DFT results

wurtzite Al$_{0.75}$Y$_{0.25}$N(0001) capacitor with B-terminated ZrB$_{2}$(0001) electrodes under short-circuit boundary conditions, 8 cation planes thick, ordered alloy with zigzag chains of the rarer cation, AlB2-type ZrB2 strained to fit the film, abrupt single-domain model, at the interface that the polarization points away from by r2SCAN+rVV10 (remark: not checked against measurements; the electrode is strained by up to 5.6%) -> areal density of contacts from the film's N to the electrode's B 10.7 per nm², shortest length of contacts from the film's N to the electrode's B 1.56 Å, mean length of contacts from the film's N to the electrode's B 1.57 Å, areal density of contacts from the film's Y to the electrode's B 16.1 per nm², shortest length of contacts from the film's Y to the electrode's B 2.70 Å, mean length of contacts from the film's Y to the electrode's B 2.85 Å